{"compound": "isolated Re atom on a suspended pristine 1H-MoS2 monolayer", "method": "rev-vdW-DF2 on r2SCAN+rVV10 geometries", "remark": "not checked against measurements; the top is a crossing of two electronic states; a trap on the path costs more to leave; assumes that the spin changes freely", "penetration barrier through the sheet from the landing site [eV]": 1.54}
{"compound": "one Ir atom on free-standing monolayer h-BN with a single B vacancy, at 6% biaxial tension", "method": "r2SCAN+rVV10", "remark": "not checked against measurements; leaving the opening costs more", "penetration barrier through the sheet from the landing site [eV]": 0.77}
{"compound": "one Mo atom on free-standing monolayer 1T-TiS2 with one S vacancy in the upper face", "method": "rev-vdW-DF2 on r2SCAN+rVV10 geometries", "remark": "not checked against measurements; a trap on the path costs more to leave; assumes that the spin changes freely", "permeation barrier through the sheet from the upper side, relative to the adsorption site where the atom lands [eV]": 0.43, "activation energy for passing through the sheet from below, starting from the landing site [eV]": 1.27}
{"compound": "one Co atom on free-standing pristine monolayer InSe", "method": "RPBE on r2SCAN+rVV10 geometries", "remark": "not checked against measurements; a trap on the path costs more to leave", "penetration barrier through the sheet from the landing site [eV]": 0.62}
{"compound": "single Ni atom on freestanding monolayer 1H-MoSe2 with an O_Se substitutional defect in the upper face", "method": "RPBE on r2SCAN+rVV10 geometries", "remark": "not checked against measurements; the path crosses beside the opening; a trap on the path costs more to leave", "permeation barrier through the sheet from the upper side, relative to the adsorption site where the atom lands [eV]": 0.93, "activation energy for passing through the sheet from below, starting from the landing site [eV]": 1.32}
{"compound": "one Ru atom on free-standing monolayer 1H-WSe2 with two Se vacancies, one in each face and as close as they can be", "method": "HSE06+rVV10 on r2SCAN+rVV10 geometries", "remark": "not checked against measurements; leaving the opening costs more", "penetration barrier through the sheet from the landing site [eV]": 2.03}
{"compound": "single Pd atom on freestanding monolayer 1H-WSe2 with an O_Se substitutional defect in the upper face", "method": "rev-vdW-DF2 on r2SCAN+rVV10 geometries", "remark": "not checked against measurements", "permeation barrier through the sheet from the upper side, relative to the adsorption site where the atom lands [eV]": 3.40, "activation energy for passing through the sheet from below, starting from the landing site [eV]": 3.58}
{"compound": "free-standing h-BN monolayer with one hexagonal ring removed and its 6 rim atoms each terminated with one H, plus one Pt adatom", "method": "r2SCAN+rVV10", "remark": "not checked against measurements; a trap on the path costs more to leave; the highest hop lies on one face, not in the crossing", "penetration barrier through the sheet from the landing site [eV]": 0.57}
{"compound": "one Cd atom on free-standing monolayer h-BN with a divacancy", "method": "r2SCAN+rVV10", "remark": "not checked against measurements; leaving the opening costs more", "penetration barrier through the sheet from the landing site [eV]": 0.03}
{"compound": "single Ti atom on freestanding monolayer 1H-MoTe2 with an O_Te substitutional defect in the upper face", "method": "RPBE on r2SCAN+rVV10 geometries", "remark": "not checked against measurements; a trap on the path costs more to leave; assumes that the spin changes freely", "permeation barrier through the sheet from the upper side, relative to the adsorption site where the atom lands [eV]": 2.05, "activation energy for passing through the sheet from below, starting from the landing site [eV]": 1.65}
{"compound": "lone manganese atom on a free-standing one-layer 1H-MoTe2 membrane with one missing Te atom in the top face", "method": "RPBE on r2SCAN+rVV10 geometries", "remark": "not checked against measurements; the path didn't fully converge; assumes that the spin changes freely; leaving the opening costs more", "permeation barrier through the sheet from the upper side, relative to the adsorption site where the atom lands [eV]": 1.67, "activation energy for passing through the sheet from below, starting from the landing site [eV]": 1.67}
{"compound": "lone iridium atom on a free-standing one-layer 1H-TaS2 membrane with one missing S atom in the top face", "method": "r2SCAN+rVV10 on rev-vdW-DF2 geometries", "remark": "not checked against measurements; from below, a trap on the path costs more to leave; noisy, as this method makes the sheet falsely magnetic", "permeation barrier through the sheet from the upper side, relative to the adsorption site where the atom lands [eV]": 2.55, "activation energy for passing through the sheet from below, starting from the landing site [eV]": 1.27}